First-principles data

| crystal | system | functional | remark | stable charge state q at E_F = E_V (Si0.75Ge0.25) [e] | charge state with the lowest formation energy for E_F at the CBM of Si0.75Ge0.25 [e] |
|---|---|---|---|---|---|
| silicon vacancy (V_Si) near the interface of SiO2 with (001)-oriented Si0.75Ge0.25 coherently strained to silicon | 5.0 Å from interface 1 on the Si0.75Ge0.25 side, at a site with 1 Ge and 3 Si nearest neighbours | TASK | one site in one model; shallow levels aren't counted; a nearby site is lower; a lower state of another sort isn't counted | 0.00 | -2 |